Simulation summary

Task: estimate the r²SCAN+rVV10 result for cesium lanthanum indium chloride (CsLaIn$_2$Cl$_6$) [R3, rhombohedral].
Answer: V$_{zz}$(Cs) 6.18 ×10²¹ V/m², EFG asymmetry (Cs) 0.00, Cs NQCC (absolute value) 0.512 MHz, highest pure quadrupole resonance frequency of cesium 0.110 MHz, V$_{zz}$(La) 2.24 ×10²¹ V/m² and EFG asymmetry (La) 0.00

Task: estimate the r²SCAN result for the Zr-Fe-Ir compound Zr$_8$FeIr$_3$ [C222, orthorhombic].
Answer: V$_{zz}$(Fe) -3.98 ×10²¹ V/m² and EFG asymmetry (Fe) 0.05